DFT results

PET-MAD-S 1.6 (machine-learned potential) predicts that BAlNSb (Pmm2, orthorhombic) (remark: without LO-TO splitting) has a highest optical phonon frequency at Γ of 844 cm^-1.

PET-OMat-S (machine-learned potential) predicts that ThGa₂ (P6/mmm, hexagonal) (remark: without LO-TO splitting) has a highest optical phonon frequency at Γ of 256 cm^-1.